Computed values

Na2CdSnBr6 (space group R3), neutral bromine vacancy (site 2 of 2), calculated in a cell of 30 atoms by SCAN+rVV10 -> net spin moment of the cell 1 μB, largest spin moment on one atom 0.306 μB
HfO2 (space group Pca21), Mg substituting for Hf, 1 in 8 by WC -> net spin moment of the cell 2 μB, largest spin moment on one atom 0.344 μB
zinc-blende BeSe (space group F-43m), Co substituting for Be, 1 in 16 by r²SCAN -> net spin moment of the cell 2.999 μB, largest spin moment on one atom 2.390 μB
Sr3HfV2O9 (space group P-3m1), neutral hydrogen at an interstitial site, calculated in a cell of 30 atoms by HISS -> net spin moment of the cell 3 μB, largest spin moment on one atom 0.846 μB
MgZn7S4Se4 (space group P1), neutral Zn vacancy (site 4 of 7), 32-atom cell by r²SCAN+D3(BJ) (remark: doubtful: the moment doesn't fit the electron count, so bands are partly filled on this k-mesh) -> net spin moment of the cell 0.986 μB, largest spin moment on one atom 0.319 μB
ZrTiSnS6, bromine dopant on a sulfur site (site 1 of 2) in a sheet, 1 in every 24 substituted by HSE (remark: doubtful) -> net spin moment of the cell 1 μB
ScIn6GaN8 (space group Pm), neutral N interstitial, 32-atom cell by GGA-PBEsol -> net spin moment of the cell 0.969 μB, largest spin moment on one atom 0.268 μB
LaNiO6At (space group P312), neutral native oxygen interstitial, calculated in a cell of 27 atoms by r²SCAN -> net spin moment of the cell 2 μB, largest spin moment on one atom 0.141 μB